Simulation summary

With r2SCAN, we obtain for Ba6Ga2O9 [I4/m] a net spin moment of 0.0 Bohr magnetons per atom.